DFT results

crystal & symmetry & case & method & surface formation energy [J/m^2] \\
\hline
monoclinic As3 Ga1 In2 & Cc, monoclinic & (0 1 0) surface, 6.3 Å film & SevenNet-0+D3(BJ) (machine-learned potential) & 0.67 \\